Crystal, Symmetry, Case, Method, "Distance from the Br atom to its nearest neighbour, Bi (charge +1) [Å]", Displacement of the Br atom from the lattice site (charge +1) [Å]
Bi3SbTe6, "R-3m, #166", "Br incorporated on the Te sublattice, atomically ordered alloy, substitution at the 3a Wyckoff site, 6 neighbouring Bi atoms, average site–Bi distance 3.26 Å", DD-RSH-CAM, 3.33, 0.00